DFT-HSE06 run on ordered Hf0.5Ti0.5Zn (#225), neutral Hf-site vacancy (V_Hf), calculated in a cell of 32 atoms finished: electronic DOS in a window of about ±0.4 eV centered on the Fermi energy = 0.466 states/eV per atom
r2SCAN+D3(BJ)-ATM run on Y8SiSe3S4 (#166), neutral S-site vacancy (V_S) (site 2 of 2), calculated in a cell of 32 atoms finished: electronic DOS in a window of about ±0.4 eV centered on the Fermi energy = 0.393 states/eV per atom
DFT-r2SCAN run on Nb2SnPb3 (#43) finished: electronic DOS in a window of about ±0.4 eV centered on the Fermi energy = 0.527 states/eV per atom, arithmetic mean of the Voigt and Reuss shear moduli = 43.25 GPa, VRH Young's modulus = 112.3 GPa, mixing energy relative to NbSn2 and NbPb2 in the Fddd structure = 8.394 meV atom⁻¹, Voigt-Reuss-Hill Poisson ratio ν_VRH = 0.298, v_L (polycrystal) = 3.741 km/s
DFT-PBEsol run on Ta4MnNb5Ni2 (#12) finished: electronic DOS in a window of about ±0.4 eV centered on the Fermi energy = 1.079 states/eV per atom, arithmetic mean of the Voigt and Reuss shear moduli = 68.20 GPa, VRH Young's modulus = 184.2 GPa, maximum phonon frequency at Γ (simulation cell) = 352.1 cm-1, mixing energy relative to Ta2Nb3Ni and Ta2Mn3Ni in the R-3m structure = 23.79 meV atom⁻¹, Voigt-Reuss-Hill Poisson ratio ν_VRH = 0.350